First-principles data

PET-OMat-S (machine-learned potential) run on Ni2Ga2Sn [P-3m1] finished: volume per atom = 15.7 Å^3/atom